First-principles data

PBEsol predicts that CsGdO2 (space group P63/mmc) has a largest local magnetic moment (spin contribution) of 6.861 μB.